Simulation summary

When the reaction HfCp(NMe2)3 → Hf(C5H5)(NMe2)2* + NMe2* (HfCp(NMe2)3 = (cyclopentadienyl)tris(dimethylamido)hafnium) at a full inhibitor layer of thiophene (bound by thiophene → C4H4S*; 2.7 per nm²) on clean W(110) (1.48 nm² cell) is calculated with r2SCAN+rVV10 (remark: other bonds change too), the qB(reacting W, TS) from Bader charge analysis is 0.45 e, the qB(reacting Hf, TS) from Bader charge analysis is 2.31 e and the qB(reacting N, TS) from Bader charge analysis is -1.13 e.